Si dangling bond (backed by three C) with B in place of the Si near the interface of nitrided SiO2 on the polar faces of 4H-SiC, 0.7 Å into 4H-SiC from interface 1, Si face (0001) of 4H-SiC against nitrided SiO₂ | HISS (remark: one site in one model; shallow levels aren't counted) | stable net charge throughout the forbidden gap of the 4H polytype of SiC 0.00 e
gaseous MoO(NMe2), name: (dimethylamido)oxomolybdenum | binary-encounter-Bethe (BEB) theory on G0W0 levels//ωB97X-D3(BJ) (remark: not checked against measurements) | maximum total electron-impact ionization cross section 15.8 Å² | electron energy E_max at peak ionization cross section 75 eV
(0001)-oriented wurtzite Al₀.₆₇Sc₀.₃₃N between short-circuited titanium-terminated TiN(111) electrodes, 8 cation planes thick, ordered alloy with zigzag chains of the rarer cation, rock-salt TiN strained to fit the film, abrupt single-domain model, with Sc in place of all the outermost cations at its top interface, at the bottom electrode | r2SCAN+rVV10 (remark: this method missed its lab check; the electrode is strained by up to 5.6%; carriers spilled into the film in r2SCAN+rVV10, so barriers and fields reflect a pinned band edge, not the interface; includes any change in the interface's bonding) | ferroelectric modulation of the electron barrier height (polarisation away from minus towards the electrode) -1.31 eV | effective screening length -0.049 angstrom
diamond cubic elemental silicon in Fd3̄m, Au on a lattice site next to a native Si interstitial, M_tot = 0 μ_B at q = +1, M_tot = 1 μ_B at q = 0 | HSE06 (remark: it has rearranged away from the named sites; one charge is never the lowest (negative U); from an extrapolated curve; such values missed their lab check) | relaxation energy in charge state 0, from the equilibrium geometry of charge state +1 0.18 eV
B1 magnesia, B replacing Mg next to Ti replacing Mg, charge +1, spin 1, about C1 symmetry, nucleus: B with 3 O at 1.39 to 1.40 Å and 3 Mg at 2.40 to 2.46 Å, part of the defect, 3.13 Å from the atom with the most spin | r2SCAN on HSE06 geometries (remark: in a test radical the isotropic part was over 25% off the all-electron value) | isotropic hyperfine parameter a for ¹¹B 10.7 MHz | b(¹¹B) (A∥ = a + 2b) 0.84 MHz
gaseous SiMe3(hfac)⁺, doublet, in loosely held pieces, cation of: (hexafluoroacetylacetonato)trimethylsilane | ωB97X-D3(BJ) | shortest d(Si–C) 1.827 angstrom | shortest d(Si–O) 1.725 angstrom
TiSi₂O₆ with an amorphous structure, one HCl molecule, at one cell's bottleneck, in a ring of 2 Ti, 4 Si and 6 O atoms, centred 1.8 Å from the nearest atom of the undisturbed glass, closest contact H to O 2.14 Å | PBE0-D3(BJ) on r2SCAN+rVV10 geometries (remark: not checked against measurements; a learned potential made the glass; for the intact gas, which may also react with the glass) | Ea for permeation (highest transition state on the easiest route through the glass vs. the free gas) 1.47 eV
amorphous mixed oxide of indium, gallium and zinc in the atomic proportions 1:2:1, O atom (neighbours Ga at 1.85 Å (which has 5 O), Ga at 1.87 Å (5 O), In at 2.11 Å (6 O)), non-defective cell, melt-quench realization 7, spectrum broadened by 1 eV, photon energies calibrated using the experimental ZnO peak | r2SCAN with a full core hole (remark: such values missed their lab check; a learned potential made the glass) | onset energy of the oxygen K-edge NEXAFS spectrum at the 0.25 Mb level 532.65 eV | O K-edge XAS centroid (528–548 eV) 539.04 eV | location of the 1st of 3 maxima in the O K-edge absorption cross-section 534.4 eV | energy of the 2nd of 3 peaks in the O K-edge XANES 538.1 eV | O K-edge photoabsorption peak location (no. 3 of 3) 540.9 eV
RhAl in Pm-3m, Ti migration by the vacancy mechanism, on Al's site, paired with a vacancy of Al, rich limits set by the pure elements or spontaneous vacancies, ignoring other compounds | r²SCAN (remark: this method missed its lab check; diffusion in real samples may be far faster) | activation energy for diffusion including vacancy formation in the rhodium-rich limit 2.75 eV | activation energy for diffusion including vacancy formation in the aluminum-rich limit 4.53 eV
the reaction Ti(CH3)2Cp2* → Ti(CH3)Cp2* + CH3* on Si-terminated C54-TiSi2(111) precovered with 17.6 Ti per nm², 1.82 nm² cell | RPBE//rev-vdW-DF2 (remark: the program warned about an electronic state; a lower path, on which other bonds change too, may exist; only an estimate, as no saddle converged; it binds differently on the clean surface) | ΔETS relative to the clean surface (gas-phase reference for both) -0.88 eV
clean TiN(100), C atom (bonded to 2 F, and to N and Ti of the surface) of intact adsorbed CF2, areal coverage of 0.86 per square nanometer | PBEsol ΔSCF on r2SCAN+rVV10 geometries (remark: its lab check passed, but had no case like this) | C 1s BE (vs. EF, one-point calibration to experiment) 288.03 eV
amorphous mixed oxide of indium, gallium and zinc in the atomic proportions 1:3:6, Ga atom (bonded to 4 O; 3.90 Å from the defect) at an O vacancy holding one H (charge -1; as H on metal; the missing O was bonded to 1 In, 1 Ga and 2 Zn; nearest metals Zn at 1.6 Å, Zn at 1.8 Å, Ga at 2.2 Å, In at 2.3 Å and Zn at 2.6 Å) | HSE06 on r2SCAN geometries (remark: such values missed their lab check; a learned potential made the glass; it may ionize in a larger cell; metals trap two of the electrons, and in HSE06 such forms are almost never as stable as charge +1) | quadrupole interaction constant C_Q of the ⁷¹Ga nucleus -8.2 MHz
surface decomposition of CH₃CCH* to CH₃CC* + H* on the Al termination of Ni₂Al₃(101̄1) | rev-vdW-DF2 (remark: not checked against measurements) | reaction energy for separately adsorbed reactants and products 0.48 eV
O vacancy in amorphous In–Y–O with a cation ratio In:Y of 5:1, EF at the CBM, referenced to ½O₂ | HSE06 (remark: a learned potential made the glass; not checked against measurements; some of its traps are shallow in r2SCAN, and may ionise in a larger cell; at some sites another trap is over 1 eV lower) | standard deviation of the formation energy over sites, charge state 0 1 eV
AlGa₃P₄ in P4̄3m, B replacing Al, ordered phase of the alloy | r2SCAN with HSE06 band edges | sole stable charge state 0.00 e
(0001) face of beta-Si₃N₄ bearing 6.0 fluorine atoms and 6.0 NH per square nanometer, etch step (*N)2SiF2 + Cl(g) → (*N)SiClF2 + *N• (Cl• breaking the Si-N back bond, from the Si side; once the site has reacted with 1 HF; the site also has a dative bond to *NH2), surface unit cell of 1.50 nm² | RPBE//r2SCAN+rVV10 (remark: not checked against measurements; the gas has taken charge in one state, which semilocal DFT tends to put too low; without the halogen atom's spin-orbit coupling) | initial-state adsorption energy E_ads (negative values indicate binding) -0.19 eV
O/Ru(0001) at θ = 1/4 ML, hcp hollow sites, (2×2), band of the rock of CH3 bonded to C (mixed with the twist of CH2 bonded to C and Zn; the 3rd highest in wavenumber of 4 such; 3 modes per cell) at the reacting site after the step ZnEt2 → ZnEt* + Et*, 1.0 nm² supercell | PBEsol (remark: such values missed their lab check in r2SCAN+rVV10; the product may have lower forms) | intensity-weighted mean harmonic frequency 917 cm⁻¹
antiparallel bilayer of CdI₂-structured CaBr₂ translating from AbC AcB to AbC BaC stacking, stacking listed bottom to top, anions in uppercase | HSE06-D3(BJ) on r2SCAN+rVV10 geometries (remark: not checked against measurements) | shift in the vacuum electrostatic potential step, Δ(V_above − V_below) 74.9 mV | magnitude of ΔP_2D/2 on switching (out-of-plane dipole per unit area) 0.332 pC/m
HfC in Fm-3m, Cl trapped at a vacancy of Hf, Cl next to 5 Hf and 5 C, host C displaced off the lattice sites, including the vacancy's formation, Cl taken from Cl2 gas, removed Hf referred to the pure element | RPBE on rescaled r2SCAN geometries (remark: not checked against measurements) | energy of solution ΔE_sol (ZPE not included) 6.90 eV | solution energy including r2SCAN zero-point energy 6.94 eV
interstitial hydrogen in amorphous indium tin oxide (In:Sn = 1:1), mean of the values at the individual sites | HSE06 (remark: a learned potential made the glass; not checked against measurements; leaves out levels buried in the valence band, so may be too shallow; some of its traps are shallow in r2SCAN, and may ionise in a larger cell) | occupied Kohn–Sham defect level relative to the CBM, q = -1, hydroxyl beside two trapped electrons -0.60 eV
hafnium zirconate (HfZrO₄) in Pc, La replacing Zr next to Ta replacing Hf, polar orthorhombic phase, Hf and Zr in alternate (001) planes, charge 0, atom: Ta with 7 O at 1.93 to 2.30 Å, part of the defect | PBEsol ΔSCF on r2SCAN geometries (remark: such values missed their lab check, which had only other elements; the frozen core may make Ta's shifts 10 to 20% too large) | Ta 4f binding energy minus that of tantalum substituting for hafnium in charge state +1 -0.27 eV
hexagonal lanthanum(III) oxide in P3̄m1, Fe replacing La, M_tot = 5 μ_B at q = 0, M_tot = 4 μ_B at q = -1 | HSE06 | mass-weighted atomic displacement between the relaxed 0 and -1 charge states 5.23 amu^½ Å | maximum atomic displacement between charge states 0 and -1 0.80 angstrom
P-doped 2H-MoTe₂ (P63/mmc) with 1.56% of Te sites substituted (4.1×10²⁰ cm⁻³), layered bulk, neutral dopants in a periodic supercell, undoped r2SCAN+rVV10 lattice parameters, without SOC | LAK on r2SCAN+rVV10 geometries (remark: not checked against measurements; the valence band edge is ill-defined) | minority-spin VB edge shift (doped − undoped), lowest split level -0.185 eV | spectral weight of the lowest-energy component of the split valence band maximum in the minority-spin channel 46 % | energy shift on doping of the second-lowest component of the split valence band maximum in the minority-spin channel 0.272 eV | spectral weight of the 2nd-lowest sublevel of the split VB edge for minority spin 52 %
amorphous In-Ga-Zn oxide (In:Ga:Zn = 1:3:2), O atom (bonded to 1 In, 2 Ga and 1 Zn; 3.41 Å from the defect) at interstitial H (charge +1; as a hydroxyl; nearest metals Ga at 2.4 Å, Zn at 2.6 Å, Ga at 2.7 Å, Ga at 2.9 Å and Zn at 3.0 Å) | r²SCAN (remark: not checked against measurements; a learned potential made the glass; without the cell's charged background, about 0.2 eV higher per unit of positive charge; with the core hole its sign may differ) | O 1s binding energy shift without final-state effects, relative to the O average in the defect-free film -0.03 eV | change in the atom's initial-state O 1s binding energy on introducing the defect 0.01 eV